gaseous Cu(thd)2⁺, triplet, cation of: bis(2,2,6,6-tetramethyl-3,5-heptanedionato)copper by r²SCAN-D4//ωB97X-D3(BJ) (remark: the singlet is spin-contaminated, so the true gap is probably about twice this; a ground state's spin is unsure) => singlet–triplet electronic energy gap (E<sub>S</sub> − E<sub>T</sub>) 0.00 eV
gaseous Ni(OH)(dmap), name: (1-dimethylamino-2-propoxo)(hydroxo)nickel by B2GP-PLYP-D3(BJ)//ωB97X-D3(BJ) (remark: the singlet is spin-contaminated, so the true gap may differ much) => singlet–triplet electronic energy gap (E<sub>S</sub> − E<sub>T</sub>) 0.65 eV